Simulation summary

Calculations on tetragonal LaCoB (No. 129) with r2SCAN+rVV10 yield a formation energy per atom of -0.4 eV atom⁻¹.

Calculations on Ca7MgSi8Te8O48 (P312) with r2SCANh yield a calculated bandgap energy of 5.3 eV.

Calculations on a cubic Ti<sub>2</sub>MoIr(110) slab (No. 225) with r²SCAN yield a specific surface energy of 2.6 J/m².

With PBEsol, we obtain for a monoclinic Zr<sub>5</sub>N<sub>2</sub>(331) slab (No. 15) a vacuum work function of 3.2 eV.

With r2SCAN+rVV10, we obtain for K5AgO2Se (P4/mmm) a B<sub>0</sub> of 28 GPa.

Calculations on La2MgPtO6 (P21/c) with r²SCAN yield a mass density of 7.89 g/cm3, an energy above the lowest-energy combination of other phases of -61 meV per atom and a cohesive energy per atom of 5.98 eV atom⁻¹.

With r2SCAN+rVV10, we obtain for rhombohedral Bi<sub>3</sub>SbTe<sub>6</sub> (No. 166) an energy cost of exfoliation per unit area (ΔE<sub>exf</sub>) of 19.3 meV/Å^2.

Calculations on the (301) surface of Ni5Rh4 (I4/mmm) with r²SCAN yield a r2SCAN energy change on adsorption of H<sub>2</sub>O without dissociation of -0.50 eV.

With r²SCAN, we obtain for Cu2MgSnTe4 (I-42m) a mass density of 5.41 g/cm3, an energy above the lowest-energy combination of other phases of 24 meV per atom and a cohesive energy per atom of 3.11 eV atom⁻¹.

With HSE06, we obtain for triclinic In<sub>17</sub>GaAl<sub>6</sub>O<sub>36</sub> (No. 1) a calculated bandgap energy of 3.4 eV.

Calculations on a δ-HfN(100) slab with the study of adsorption in HSE06 (starting from r2SCAN's structures) yield an energy of hydrogen adsorption with the Heyd–Scuseria–Ernzerhof (HSE06) functional of -0.66 eV.

With r2SCAN+rVV10, we obtain for an orthorhombic CaInI<sub>3</sub>(041) slab (No. 63) (remark: perhaps lowered by a distortion) a specific surface energy of 0.2 J/m².

With the study of adsorption in HSE06 (starting from r2SCAN's structures), we obtain for the (100) surface of Mg3HgTe4 (P-43m) an energy of oxygen adsorption with the Heyd–Scuseria–Ernzerhof (HSE06) functional of 0.76 eV, an energy of sulfur adsorption with the Heyd–Scuseria–Ernzerhof (HSE06) functional of 0.62 eV and an E<sub>ads</sub>(O) − E<sub>ads</sub>(S) (HSE06) of 0.15 eV.

Calculations on hexagonal MgTa<sub>2</sub>N<sub>3</sub> (No. 193) with r²SCAN yield an elongation of the equilibrium crystal habit of 1.18, a flatness of the equilibrium crystal habit of 1, an area fraction of the dominant facet family in the Wulff shape of 36 %, an average surface energy γ<sub>avg</sub> of the Wulff particle of 2.534 J/m², a formation energy of a 5 nm nanoparticle of -1.202 eV atom⁻¹ and a degree of sphericity of the equilibrium crystal habit of 0.96.

With r²SCAN, we obtain for an orthorhombic NbPtSi(112) slab (No. 62) a r2SCAN energy change on adsorption of H<sub>2</sub>O without dissociation of -1.01 eV.

With r²SCAN, we obtain for Heusler Co<sub>2</sub>ZrAl a B<sub>0</sub> of 150 GPa.

Calculations on orthorhombic Pt<sub>7</sub>Ag<sub>3</sub> (No. 38) with r²SCAN yield a formation energy per atom of 0.0 eV atom⁻¹.

With r²SCAN, we obtain for rhombohedral Sr<sub>2</sub>Ni<sub>5</sub>Cu<sub>12</sub> (No. 166) a mass density of 7.90 g/cm3, an energy above the lowest-energy combination of other phases of 28 meV per atom, a cohesive energy per atom of 3.89 eV atom⁻¹ and a total density of states (TDOS) at E<sub>F</sub> of 0.44 per eV per atom.

Calculations on the (331) surface of RaF2 (Fm-3m) with r²SCAN yield a specific surface energy of 0.4 J/m².

Calculations on MnZnAs (P21/m) with r²SCAN yield a V/N of 16 Å³/atom.

With a search for surface states (r2SCAN+rVV10), we obtain for orthorhombic BaYCuTe<sub>3</sub> (No. 63) (remark: may differ on a face or cut of like energy) a calculated E<sub>g</sub>(surface, semilocal) of 0.75 eV.

Calculations on rhombohedral Zn<sub>8</sub>(TeO)(O<sub>2</sub>)<sub>7</sub> (No. 146) with r2SCANh yield a net magnetic moment μ of 0.0 μB/atom.

With the study of adsorption in BEEF-vdW (on RPBE's structures), we obtain for a cubic TiNbBe<sub>4</sub>(111) slab (No. 216) a BEEF-vdW ensemble uncertainty in the H adsorption energy of 0.21 eV, a BEEF-vdW ensemble standard deviation of the OH adsorption energy of 0.39 eV and a σ<sub>BEEF</sub>-vdW(ΔE<sub>ads</sub>(H) − ΔE<sub>ads</sub>(OH)) of 0.25 eV.

Calculations on an orthorhombic In<sub>2</sub>AlN<sub>3</sub>(110) slab (No. 36) with r2SCAN+rVV10 yield a specific surface energy of 2.0 J/m².